Simulation summary

Formula  Functional  ⁴A2→⁴T2 transition energy of Cr³⁺ [eV]  Position of the Cr³⁺ ⁴T_1(⁴F) absorption band [eV]
orthorhombic perovskite LaInO3  NEVPT2  1.983  2.99